Computed values

trigonal LaThN2Cl (space group P3m1) was studied in r2SCANh, where its E_f equals -2.19 eV/atom.
cubic K3AgO (space group Pm-3m) was studied in DFT (r2SCAN), where its E_f equals -0.64 eV/atom.
Within DFT (r2SCAN), orthorhombic LiLaRh4B4 (space group F222) is found to have an E_f of -0.61 eV/atom.
RbBaSb (space group P63/mmc) was studied in r2SCAN+rVV10, where its E_f equals -1.02 eV/atom.
Within DFT-PBE, monoclinic Sr2Ru3O10 (space group C2/m) is found to have an E_f of -1.49 eV/atom.
spinel NiCr2O4 (space group Fd-3m) was studied in DFT-PBE, where its E_f equals -1.59 eV/atom. When it is measured, the formation enthalpy is -1375.7 kJ/mol (cubic, 298 K).
Within DFT (r2SCAN), rhombohedral CuBe4Al (space group R-3m) is found to have an E_f of -0.09 eV/atom.
ScBS3 (space group P21) was studied in r2SCANh, where its E_f equals -1.26 eV/atom.
Within r2SCAN+U+rVV10, cubic Cs2MnPdBr6 (space group Fm-3m) is found to have an E_f of -1.33 eV/atom.
Within r2SCAN+rVV10, orthorhombic RbLaHf2O6 (space group Amm2) (spin polarization neglected) is found to have an E_f of -3.61 eV/atom.
Within r2SCAN+U, triclinic Hg2Ni3F15 (space group P1) is found to have an E_f of -1.62 eV/atom.
C14 LuRu2 was studied in DFT (r2SCAN), where its E_f equals -0.39 eV/atom.
rhombohedral BaNi2(PO4)2 (space group R-3) was studied in r2SCAN+U, where its E_f equals -2.45 eV/atom.
rhombohedral MnFe4 (space group R-3m) was studied in DFT (r2SCAN), where its E_f equals 0.17 eV/atom.
Within DFT (r2SCAN), rhombohedral SrTi(BO3)2 (space group R-3) is found to have an E_f of -3.05 eV/atom.
Within r2SCAN+rVV10, rhombohedral GdO(OH) (space group R-3m) is found to have an E_f of -2.80 eV/atom.